| compound | space group | system | theory | remark | energy of substitution [eV] |
|---|---|---|---|---|---|
| ZrTi5C6 | #12 | boron at the carbon position (site 1 of 2), 1 out of 18 | WC | doubtful: it includes the strain energy of another functional's geometry | 1.1 |
| Pt2Ge | #157 | beryllium at the germanium position (site 1 of 2), 1 out of 9 | PET-OMat-S (machine-learned potential) | - | -0.6 |
| D03 Fe3Ga | - | indium at the iron position (next to 4 Fe and 4 Ga), 1 out of 24 | r2SCAN+rVV10 | - | 1.1 |
| Pb6S5Se | #164 | nitrogen at the sulfur position (site 2 of 3), 1 out of 15 | r2SCAN+rVV10 | - | 3.9 |
| Ge2Si5C | Cm | B substituting for Si (site 4 of 5), 1 in 30 | DFT (LDA) | doubtful: it includes the strain energy of another functional's geometry | 1.6 |
| C54 RuAl2 | - | silver at the aluminum position, 1 out of 16 | SevenNet-0 (machine-learned potential) | - | 1.4 |
| germanium disulfide | #122 | gold at the germanium position, 1 out of 10 | DFT (PBEsol) | - | 3.1 |
| Zr4ZnInC2 | #187 | gold at the zinc position, 1 out of 4 | SevenNet-l3i5 (machine-learned potential) | - | -0.6 |
| BeAg2GeSe4 | #82 | sulfur at the selenium position, 1 out of 16 | hybrid DFT (HSE06) | doubtful: it includes the strain energy of another functional's geometry | -0.1 |
| Cd6HgSe3Te4 | #44 | sulfur at the tellurium position (site 1 of 4), 1 out of 8 | r2SCAN+D3(BJ)-ATM | doubtful: it includes the strain energy of another functional's geometry | -0.6 |
| rock-salt titanium carbide | #225 | lanthanum at the titanium position, 1 out of 16 | SevenNet-0 (machine-learned potential) | - | 4.9 |
| Th3P4-type hafnium(IV) nitride | - | tellurium at the hafnium position, 1 out of 24 | MACE-MPA-0 (machine-learned potential) | - | 8.1 |
| Mg2Ga | #159 | indium at the gallium position (site 1 of 2), 1 out of 18 | DFT (PBEsol) | doubtful: the cells may differ in a second way, such as a distortion that only some of them made, so their differences needn't come from the stated change | 0.4 |
| strontium yttrium oxide | #227 | indium at the yttrium position, 1 out of 8 | DFT (PBEsol) | - | 5.2 |
| GaBAs2 | #156 | cadmium at the gallium position, 1 out of 9 | WC | doubtful: it includes the strain energy of another functional's geometry | 1.0 |
| TaNbFe2B2 | #38 | cobalt at the iron position (next to 1 B, 4 Fe, 1 Nb and 4 Ta), 1 out of 10 | hybrid DFT (HSE06) | - | -0.5 |